Calculated properties

We ran r2SCAN+D3(BJ)-ATM on a (001) slab of NbVMo3 (Cmcm, orthorhombic) (slab thickness = 8.8 Å) and found that its density of states within about 0.2 eV of the Fermi energy is 0.708 states/eV per atom.

We ran HSE06 on a (101) film of Pt4Ag (about 10 Å thick ({531} on the underlying cubic axes)) and found that its density of states within about 0.2 eV of the Fermi energy is 0.860 states/eV per atom.